{"formula": "ordered Mg₀.₅Zn₀.₅FePd₆", "sg": "I4/mmm, No. 139", "xc": "TM", "remark": "doubtful: it includes the strain energy of another functional's geometry", "energy of mixing ΔE_mix (reference states: MgFePd₆ and ZnFePd₆, both in space group P4/mmm) [meV per atom]": 1.212}